DFT results

TaS3 (tantalum trisulfide) (Cmcm, no. 63) by r2SCAN+D3(BJ) -> volumetric mass density 6.326 g/cm^3, mean distance to the closest neighbouring atom 2.436 angstrom, length of lattice vector a 4.877 angstrom, b-axis length 17.87 angstrom, c lattice constant 3.339 angstrom, ⟨d⟩ from the Ta site to its 8 NNs 2.540 angstrom [measured: TaS3 (phase not stated): density 5.959 g/cm³ (x-ray)]
FeRh3 (P6_3/mmc, no. 194) by r²SCAN (remark: not the ground state) -> volumetric mass density 11.20 g/cm^3, mean distance to the closest neighbouring atom 2.657 angstrom, length of lattice vector a 5.370 angstrom, c lattice constant 4.328 angstrom, ⟨d⟩ from the Fe site to its 12 NNs 2.671 angstrom